Simulation summary

At the r2SCAN meta-GGA level, recoil-free γ-ray resonance absorption by iridium-193 in Y2RhIrGe2 in Pmc21, orthorhombic shows an Ir isomer shift relative to Ir metal of 0.09 mm/s.